DFT results

ordered AlAs₀.₅Sb₀.₅ (P3m1, trigonal), -2.4% isotropic strain within the (101̄0) plane by PBEsol (remark: doubtful) -> c-axis lattice thermal conductivity at 300 K 15.38 W/(m K)
YSc₂Al₆ (P6/mmm, hexagonal) by HISS -> minimum optical phonon frequency ω_min at the Γ point (imaginary modes negative) 152.5 cm-1